Calculated properties

At the LAK on r2SCAN geometries level, a Ga atom (bonded to 4 O; 2.96 Å from the defect) at an O vacancy (charge 0; the missing O was bonded to 1 In and 2 Ga; nearest metals Ga at 1.9 Å, In at 2.2 Å, Ga at 3.0 Å, In at 3.0 Å and Zn at 3.5 Å) in amorphous-phase InGaZnO4 (remark: such values missed their lab check; a learned potential made the glass; includes a lasting rearrangement of the glass) shows a C_Q (e²qQ/h) of ⁷¹Ga of -26.6 MHz.